Calculated properties

Within DFT-r2SCAN, InGe3N3 in Pm is found to have a formation energy of -0.05 eV/atom. AuMn3Zr2 in No. 194 was studied in DFT-r2SCAN, where its formation energy equals -0.31 eV/atom. Within DFT-r2SCAN, Sn2SrSe5 in No. 63 is found to have a formation energy of -0.83 eV/atom. Within r2SCAN+rVV10, Zr3CsF13 in No. 166 is found to have a formation energy of -3.97 eV/atom. SnPtS2 in No. 7 was studied in r2SCAN+rVV10, where its formation energy equals -0.47 eV/atom. Ho2S3O12 in No. 60 was studied in r2SCAN+rVV10, where its formation energy equals -2.37 eV/atom. wurtzite GeSi in P63mc was studied in DFT-r2SCAN, where its formation energy equals 0.03 eV/atom. Within r2SCAN+rVV10, CdAg2Cs2As2 in No. 12 is found to have a formation energy of -0.34 eV/atom. Bi2Cu3O6 in R-3m was studied in r2SCAN+U+rVV10, where its formation energy equals -0.95 eV/atom. WLiO3 in No. 62 was studied in r2SCAN+U, where its formation energy equals -2.21 eV/atom. CuNiSi2 in No. 59 was studied in DFT-r2SCAN, where its formation energy equals -0.27 eV/atom. Within r2SCAN+rVV10, Ni2Sb2Se5 in No. 12 is found to have a formation energy of -0.28 eV/atom. Within DFT-r2SCAN, BaMn2Cr2F12 in Pn-3m is found to have a formation energy of -3.22 eV/atom. Within r2SCAN+rVV10, SnMoN in P-1 is found to have a formation energy of -0.32 eV/atom. Within DFT-r2SCAN, CoSmSi in No. 129 is found to have a formation energy of -0.69 eV/atom. IrMn2 in No. 65 was studied in DFT-r2SCAN, where its formation energy equals -0.42 eV/atom.